Calculated properties

| Compound | Space group | Case | Functional | Remark | Weakest principal silicon-29 hyperfine coupling [MHz] | ²⁹Si A-tensor principal component of second-largest magnitude [MHz] | ²⁹Si principal hyperfine coupling constant of largest magnitude [MHz] |
|---|---|---|---|---|---|---|---|
| ZrSiO4 | I41/amd | Al on Si's site next to a vacancy of O, charge 0, spin 1/2, about Cs symmetry, nucleus: Si with 4 O at 1.63 to 1.65 Å, 5.51 Å from the atom with the most spin | HSE06 | the isotropic part lacks core polarization | -15.4 | -15.6 | -17.3 |